DFT results

An O atom (bonded to 3 Ga; 3.22 Å from the defect) at an O vacancy with two H 3.4 and 5.8 Å away (charge +2; as one H on metal and a hydroxyl; the missing O was bonded to 2 Ga and 1 Zn; the metals nearest to the vacant site are Ga at 1.7 Å, Ga at 2.0 Å, Zn at 2.2 Å, Ga at 3.3 Å and Zn at 3.4 Å) in amorphous gallium-zinc oxide (2:1 Ga:Zn) was studied in HSE06 on r²SCAN geometries (remark: such values missed their lab check; a learned potential made the glass; includes a lasting rearrangement of the glass), where its C_Q (e²qQ/h) of ¹⁷O equals 6.38 MHz.